gaseous W(CO)4(SMe2), name: tetracarbonyl(dimethyl sulfide)tungsten by ωB97X-D3(BJ) -> largest C–W–S bond angle 166 °